DFT results

## MnGa2I4Br4 (C2/m, No. 12)
r2SCAN+U+rVV10 results
magnetic moment: 0.00 μB/atom

## Cr2Mn2Fe2GeSi (P-4m2, No. 115)
r2SCAN + SOC results
spin magnetisation: 0.60 T

## Ra2InSbO6 (Fm-3m, No. 225)
r2SCAN results
theoretical least direct gap with spin-orbit coupling: 1.23 eV

## Sc2MgCo5B2 (P4/mbm)
r2SCAN results
field gradient Vzz (Sc): 3.22 ×10²¹ V/m²
field gradient's asymmetry (Sc): 0.48
quadrupole coupling size (Sc): 17.2 MHz
highest NQR line (Sc): 3.59 MHz
field gradient Vzz (Mg): 0.19 ×10²¹ V/m²
field gradient's asymmetry (Mg): 0.35